Compound & Space group & Case & Method & Remark & Work function [eV] & experimental value \\
\hline
bcc elemental iron(110) & - & thickness t = 16.0 Å & optB88-vdW & - & 4.70 & work function 5.05 eV (bcc, single crystal, (110) face) \\
TiPtSi & Pnma & (001) surface, 14.8 Å film & PBE & - & 4.22 & - \\
YP & Fm-3m & (001) surface, 8.4 Å film & LDA & - & 4.05 & - \\
Al & Fm-3m & (311) surface, 6.1 Å film & WC & - & 4.22 & Al (Fm-3m): work function 4.25 eV (approximate value) \\
TiMoCu2 & Pmn21 & (100) surface, 8.8 Å film & PBE & - & 4.51 & - \\
arsenopyrite-type RuSbTe & P21/c & (001) surface, 9.1 Å film & LDA & - & 4.86 & - \\
alpha-zirconium(11$\bar{2}$0) & P6$_{3}$/mmc & thickness t = 8.1 Å & r2SCAN & - & 3.07 & Zr (P63/mmc): work function 4.1 eV (thermionic emission) \\
ScBC & - & (11$\bar{2}$0)-cut slab, slab thickness of about 7 Å & optB88-vdW & - & 3.78 & - \\
SbRhS$_{4}$ & - & bismuth on the sulfur site (next to 3 Rh) in a sheet, 12.5% Bi-doped & PBE & doubtful & 5.24 & - \\
Si$_{3}$C(100) & Pmn2$_{1}$ & thickness t = 5.0 Å & PW91 & - & 4.56 & - \\
FeB & - & (001) film, about 7 Å thick & PBE & - & 4.94 & - \\
HfTiC2 & R-3m & (10-10) surface, 4.6 Å film & PBEsol & - & 3.75 & - \\
CuScP$_{2}$(100) & P4/nmm & thickness t = 7.2 Å & PBE & - & 4.20 & - \\
hexagonal close-packed osmium(10$\bar{1}$0) & - & thickness t = 14.2 Å & rev-vdW-DF2 & - & 4.85 & work function 5.34 eV (single crystal, (10-10) face) \\
CrGeTe$_{2}$(001) & Pnnm & thickness t = 6.1 Å & LDA & - & 4.65 & - \\
TiNbO4 & Cmmm & (100) surface, 13.2 Å film & PBEsol & - & 4.79 & - \\